Computed values

According to evGW0, Sr2BN2Cl in Pnma has a computed band gap of 4.95 eV.